HgBaO2 [P63/mmc, hexagonal]
functional: r²SCAN+D3(BJ)-ATM
static dielectric constant κ: 8

MgAgCsTe2 [I-4m2, tetragonal], +1.5% uniaxial strain along [100]
functional: PBEsol+D3(BJ)-ATM
static dielectric constant κ: 10

orthorhombic Mo2ZrO8
functional: GGA-PBEsol
static dielectric constant κ: 12

Al3Ga3InN7 [R3m, rhombohedral]
functional: GGA-PBEsol
remark: doubtful
static dielectric constant κ: 10

TlLaSe2 [P63/mmc, hexagonal]
functional: GGA-PBEsol
static dielectric constant κ: 21

Al3PAs2 [P63mc, hexagonal]
functional: GGA-PBEsol
static dielectric constant κ: 11

AgYSe2 [C2/m, monoclinic], -0.5% biaxial strain in the (010) plane
functional: r²SCAN
static dielectric constant κ: 13

Ga2SiS [I-42d], +2% uniaxial strain along [100], other dimensions held
functional: r²SCAN+D4
static dielectric constant κ: 14

K3H2F [Immm, orthorhombic]
functional: r²SCAN+D3(BJ)
static dielectric constant κ: 6

ScPS2Se2 [C2, monoclinic]
functional: GGA-PBEsol
remark: doubtful
static dielectric constant κ: 15

orthorhombic ZnSiN2 [Pna21]
functional: r²SCAN+D3(BJ)-ATM
static dielectric constant κ: 9

YSi2TaO8 [I-4m2, tetragonal]
functional: GGA-PBEsol
static dielectric constant κ: 13